r²SCAN ΔSCF on r²SCAN+rVV10 geometries run on hydroxylated α-Al₂O₃(0001) surface with 15.3 bridging OH groups per nm², surface O atom (bonded to 2 Al, and to Ga of the adsorbate; accepting an H bond from O; level with the adsorbate-free surface's top heavy atom) beside the adsorbed product of the step O-H* + GaMe3 → O-GaMe2* + CH4, surface coverage 0.73 nm⁻² (remark: its lab check passed, but had no case like this; the product may have lower forms) finished: core-level O 1s binding energy (from the vacuum level of the adsorbate-free surface, calibrated to one measured line) = 533.93 eV, core-level O 1s binding-energy shift (relative to the substrate's own line) = -0.31 eV, initial-state part of the O 1s shift (relative to the substrate's own line) = -0.32 eV, final-state (screening) part of the O 1s shift (relative to the substrate's own line) = 0.01 eV
r²SCAN+rVV10 run on fluorinated wurtzite ZnO(101̄0) with 11.9 F/nm², ligand transfer F* + SiHCl(CH3)2 → H* + SiFCl(CH3)2, which hands H to a top Zn atom (originally bonded to 4 F and 1 O), 1.34 nm^2 surface supercell (remark: not checked against measurements; other bonds change too; the surface is metastable, as it has a lower form) finished: reaction energy (from the separated reactants to the separated products) = -0.09 eV, reaction energy (from the separated reactants to the adsorbed products, before desorption) = -0.96 eV, desorption energy of the gaseous product = 0.87 eV
r²SCAN-D4/SMD//B3LYP-D4 run on Ge–O bond cleavage in Ge(GeH₃)₃–OH (germanium cluster model) by HF in aqueous solution, 3 more waters included explicitly, 1 mol dm⁻³ etchant, proceeds directly with no adduct (remark: this method missed its lab check; the change with temperature is unreliable) finished: log10 of the Eyring rate per bond in s⁻¹ (80 °C, 1 mol/L of etchant) = 1.5
PBE0-D3(BJ) run on gaseous SeMe(SMe) finished: Se-C distance (centre to ligand) = 1.948 Å, Se-S distance (centre to ligand) = 2.173 Å, intrinsic atomic orbital charge on the central Se = 0.12 e, Bader charge on the central Se = 0.20 e
harmonic transition-state theory on rev-vdW-DF2 run on dissociation of adsorbed Ru(CH₂CHCH₂) into adsorbed Ru(CH₂CHCH) and H on Ru(0001) (remark: this method missed its lab check on barriers) finished: log10 of the forward rate constant in s⁻¹ (200 °C) = 9.9, log10 of the forward rate constant in s⁻¹ (300 °C) = 10.2, log10 of the forward rate constant in s⁻¹ (400 °C) = 10.5, log10 of the backward rate constant in s⁻¹ (300 °C, per site at unit coverages) = 7.6
rev-vdW-DF2 run on CH₃CH₂CH₂CH₂ adsorbed on the Al/Ni termination of NiAl(110) finished: net Bader charge on the adsorbate = -0.66 e, work function change on adsorption (one adsorbate per 0.94 nm²) = -0.44 eV, highest harmonic wavenumber of the adsorbate = 3001 cm-1
rev-vdW-DF2 run on SiClF adsorbed on Si-terminated Mo3Si(110) finished: shortest bond from adsorbate Si to surface Si = 2.37 Å, shortest bond from adsorbate Si to surface Mo = 2.44 Å, shortest bond from adsorbate Cl to surface Mo = 2.70 Å, F-Si bond length within the adsorbate = 1.61 Å, Si-Cl bond length within the adsorbate = 2.19 Å
HSE06 run on GaN (wurtzite), Mg content 8.33% and Si content 8.33% of cation sites, cell and ions relaxed to zero stress, single Ga₄₀Mg₄Si₄N₄₈ SQS cell (remark: the same calculation in r2SCAN+rVV10 missed its lab check) finished: optical permittivity perpendicular to c = 4.94, optical permittivity along c = 5.08
r²SCAN on r²SCAN+rVV10 geometries run on porous organosilicate glass (SiCOH) with a CH3:Si ratio of 2:3 (Si₂₇C₁₈O₄₅H₅₄ model), reaction Si-O + H2 → Si-H + H-O of one molecule with one Si-O bond, 3 typical bonds, averaged (remark: barely checked against measurements; the glass is a bond-switching model; probably about 0.2 eV too low, to judge by coupled cluster on molecules) finished: transition-state energy (relative to the free gas and the empty glass) = 2.80 eV, activation barrier (from the molecule's lowest state beside the bond) = 2.82 eV
r²SCAN+rVV10 run on one Ti atom adsorbed on freestanding graphene with an SW defect, at the transition state for crossing the sheet finished: distance from the sheet's mid-plane = 0.75 Å, Bader charge of Ti = 1.70 e, Hirshfeld moment of Ti = 0.29 μB, net spin moment = 0 μB, shortest Ti-C distance = 1.93 Å, deformation energy of the sheet = 8.15 eV
transition-state theory on optB88-vdW//r²SCAN+rVV10 (no better than guessing on published processes) run on bare W(110) versus amorphous Si3N4 with 4.3 NH2 and 4.3 NH per nm², initial uptake of bis(cyclopentadienyl)dimethylhafnium after the inhibitor (dimethylamino)trimethylsilane (100 Pa; a layer with a one-molecule gap in each cell wherever it stays), precursor at 10 Pa (remark: r2SCAN+rVV10 missed its lab check on sticking probabilities; first steps on ideal surfaces, not a film's selectivity; one patch of a glass that a learned potential made; the limits are for a further step that takes 1 s or no time; the slab has a lower form; this approach missed its lab check on selectivity; uptake on W(110) may be too high) finished: lower limit of log10 of the uptake rate on W(110) over that on Si3N4 (250 °C) = 3.9, lower limit of log10 of the uptake rate on W(110) over that on Si3N4 (350 °C) = 1.1, upper limit of log10 of the uptake rate on W(110) over that on Si3N4 (250 °C) = 7.0, upper limit of log10 of the uptake rate on W(110) over that on Si3N4 (350 °C) = 7.0
HSE06 run on 4H-SiC, phosphorus–vacancy complex (P(Si)–V(C)), 4H host, 0 charge state, spin-1/2 center at quasi-cubic C and Si sites, symmetry close to Cs finished: net spin on all the C atoms = 0.29 electrons, net spin on all the P atoms = 0.03 electrons, net spin on all the Si atoms = 0.69 electrons
PBEsol run on orthorhombic BaPb (No. 63), after r2SCAN structural relaxation, unit cell with c < a < b finished: product ρλ of resistivity and mean free path (constant mean free path, along a) = 45.1 ×10⁻¹⁶ Ω m², product ρλ of resistivity and mean free path (constant mean free path, along b) = 129 ×10⁻¹⁶ Ω m², product ρλ of resistivity and mean free path (constant mean free path, along c) = 32.8 ×10⁻¹⁶ Ω m², product ρλ of resistivity and mean free path (constant mean free path, from the conductivity's mean over directions) = 49.6 ×10⁻¹⁶ Ω m²
DD-RSH-CAM run on α-quartz SiO2 (P3221), Nb on Si's site (remark: this method missed its lab check on levels) finished: emission width at 300 K (hole capture at charge 0) = 0.98 eV
HSE06 on r²SCAN geometries run on melt-quenched amorphous InGaZnO₄ (quench rate 270 K/ps), Zn atom (bonded to 4 O; 2.86 Å from the defect) at an O vacancy (charge 0; the missing O was bonded to 2 In and 1 Ga; nearest metals Ga at 1.7 Å, In at 2.0 Å, In at 2.5 Å, Zn at 2.9 Å and In at 3.0 Å) (remark: such values missed their lab check; a learned potential made the glass) finished: quadrupole coupling C_Q of ⁶⁷Zn = 24.5 MHz
ωB97M-V//r²SCAN+rVV10 run on bare m-ZrO₂(1̄11) with adsorbed NH₃, molecular adsorbate, areal density 0.75 nm⁻² finished: adsorption energy (negative if bound) = -1.34 eV
ωB97X-D3(BJ) run on gaseous AlH2(NEtMe2)⁻, singlet, anion of: (ethyldimethylamine)dihydridoaluminium finished: Al-H distance (center to ligand) = 1.711 Å, Al-N distance = 2.424 Å, H-Al-H angle = 96 degrees, smallest H-Al-N angle = 84 degrees, largest H-Al-N angle = 88 degrees
r2SCAN run on amorphous 1:1:2 indium-gallium-zinc oxide, In atom (bonded to 6 O at 2.12 to 2.48 Å), non-defective cell, melt-quench realization 2 (remark: such values missed their lab check, which had only other elements; a learned potential made the glass) finished: quadrupole coupling C_Q of ¹¹⁵In = -110 MHz, field-gradient asymmetry η = 0.74
r²SCAN + spin-orbit coupling run on tetragonal NiGa₅ (No. 140), DFT-r2SCAN optimised crystal structure finished: product ρλ of resistivity and mean free path (constant mean free path, along a) = 28.3 ×10⁻¹⁶ Ω m², product ρλ of resistivity and mean free path (constant mean free path, along c) = 10.9 ×10⁻¹⁶ Ω m², product ρλ of resistivity and mean free path (constant mean free path, from the conductivity's mean over directions) = 18.4 ×10⁻¹⁶ Ω m²
optB88-vdW//rev-vdW-DF2 run on CH₃CH(CH₃)O* → CH₃C(CH₃)O* + H* on N/Ti-terminated TiN(100) (remark: the same calculation in rev-vdW-DF2 missed its lab check) finished: activation barrier from the adsorbed reactant = 1.32 eV
LDA run on wurtzite Al0.67Sc0.33N with Mg on 2.08% of the cation sites and Ti on 2.08% of the cation sites, stress-free, one quasi-random Al30Sc16TiMgN48 cell, uniform polarization reversal through the layered hexagonal structure (remark: the same calculation in r2SCAN+rVV10 missed its lab check; real films switch at far lower fields) finished: intrinsic coercive field from the path's steepest slope (forward) = 6.7 MV/cm, intrinsic coercive field from the path's steepest slope (backward) = 5.9 MV/cm
transition-state theory on HSE06-D3(BJ)//r²SCAN+rVV10 with a ωB97M-V cluster correction run on slab of Si(110) whose top-layer atoms are each capped with one H, etch step (*Si)(*SiH)2SiF + H2O(g) → (*Si)(*SiH)SiF(OH) + *SiH2 (H2O breaking the Si-Si chain bond), supercell cross-section 1.25 nm² (remark: r2SCAN+rVV10 missed its lab check on barriers) finished: log10 of the rate of crossing the barrier in s⁻¹ (from the gas at 1 Torr, per free site, 25 °C) = -26.7, log10 of the rate of crossing the barrier in s⁻¹ (from the gas at 1 Torr, per free site, 250 °C) = -14.2, log10 of the rate of crossing the barrier in s⁻¹ (from the gas at 1 Torr, per free site, 600 °C) = -7.4, log10 of the rate constant of crossing the barrier in s⁻¹ (from the adsorbed state, 25 °C) = -20.9, log10 of the rate constant of crossing the barrier in s⁻¹ (from the adsorbed state, 250 °C) = -7.4
LDA run on wurtzite AlN with Zn on 8.33% of the cation sites and Ti on 8.33% of the cation sites, stress-free, one quasi-random Al40Zn4Ti4N48 cell, lowest unconstrained path found for polarization reversal in 48 formula units (remark: not checked against measurements) finished: switching barrier = 81.6 meV per formula unit
PBEsol run on polar orthorhombic (Pca21) HfO₂, (001) film, ε_biax = 0%, homogeneous ferroelectric switching, layer-swapping path (polar to spacer, spacer to polar) (remark: not checked against measurements) finished: switching barrier = 82.9 meV per formula unit, spontaneous polarization (half the charge switched along c) = 54.4 μC/cm²
HSE06 run on SiO₂/4H-SiC(11̄00) stack, Si atom (bonded to 1 F at 1.59 Å and 3 C at 1.86 to 1.87 Å; bonded to the added F; 0.3 Å into the 4H-SiC from the interface) at a Si dangling bond (backed by three C) with added F (charge 0; 0.5 Å into the amorphous SiO2 from the interface) in a stack (remark: one small model of the interface) finished: intrinsic-atomic-orbital (IAO) charge of Si (ground state) = 1.37 e
ωB97M(2)//PBE0-D3(BJ) run on gas-phase reaction IrI2 → IrI + I (remark: not checked against measurements; spin-orbit coupling is treated only roughly) finished: bond dissociation enthalpy at 298 K = 282.5 kJ/mol
r²SCAN ΔSCF on r²SCAN+rVV10 geometries run on bare Ir(111), N atom (in C2H6NSi; bonded to 2 C and Si) of reacted SiH3(NMe2) (split into C2H6NSi (on Ir) and 3 × H (on Ir)), coverage 0.98 per nm² (remark: not checked against measurements; other products may be lower) finished: core-level N 1s binding-energy shift (relative to N bonded to 2 C and Si in gaseous SiH3(NMe2), after adding the adsorbate-free surface's work function) = -0.19 eV, initial-state part of the N 1s shift (relative to N bonded to 2 C and Si in gaseous SiH3(NMe2), after adding the adsorbate-free surface's work function) = 2.03 eV, final-state (screening) part of the N 1s shift (relative to N bonded to 2 C and Si in gaseous SiH3(NMe2), after adding the adsorbate-free surface's work function) = -2.22 eV
PBE0-D3(BJ)/SMD//B3LYP-D4 run on aqueous cleavage of the Si-N bond of Si(OPO(OH)2)(OH)2-NHSiH3 (a cluster model of nitride in phosphoric acid) by HF2⁻, extra explicit waters: 3, etchant: 1 M, mechanism: associative (remark: this method missed its lab check) finished: Gibbs energy of the reactant complex relative to the separated reactants (25 °C) = -32.5 kJ/mol, Gibbs energy of the first transition state relative to the separated reactants (Si-F forms and H transfer, 25 °C) = -0.7 kJ/mol, Gibbs energy of the first intermediate relative to the separated reactants (adduct, 25 °C) = -35.9 kJ/mol, Gibbs energy of the second transition state relative to the separated reactants (3 H transfers, 25 °C) = -12.4 kJ/mol, Gibbs energy of the second intermediate relative to the separated reactants (adduct, 25 °C) = -50.9 kJ/mol, Gibbs energy of the third transition state relative to the separated reactants (Si-N breaks, 25 °C) = -33.5 kJ/mol
HSE06 on r²SCAN geometries run on amorphous Ga-Zn mixed oxide with a molar Ga-to-Zn ratio of 1:1, O atom (bonded to 2 Ga and 1 Zn at 1.88 to 1.96 Å), non-defective cell, melt-quench realization 1 (remark: such values missed their lab check; a learned potential made the glass) finished: quadrupole coupling C_Q of ¹⁷O = 4.42 MHz
r²SCAN+rVV10//rev-vdW-DF2 run on C₂H₅/Co(0001), cell cross-section 0.85 nm^2 (remark: not checked against measurements; a forced packing, past saturation; its magnetic state may differ from rev-vdW-DF2's) finished: mean formation energy per adsorbate (10.6 per nm², against CH4(g) and H2(g)) = 2.25 eV
rev-vdW-DF2 on r²SCAN+rVV10 geometries run on non-crystalline Al₂SiO₅, reaction Al-O + H2O → Al-OH + H-O of one molecule with one Al-O bond, one typical site: 1.87 Å bond, attacked Al with 5 O neighbors, leaving O with 4 Al neighbors, angles to the bond 84°, 123° and 138° (remark: the same calculation in r2SCAN+rVV10 missed its lab check on reaction energies; a learned potential made the glass; other bonds change too; the search is unsure in glasses with a metal) finished: reaction energy (from the free gas and the empty glass, negative if favourable) = 0.77 eV
ωB97M-V//ωB97X-D3(BJ) run on gas-phase fragmentation of ZrO⁺ to O⁺ and neutral Zr (remark: not checked against measurements; an atom's spin-orbit lowering may be too small) finished: dissociation energy at 0 K = 14.71 eV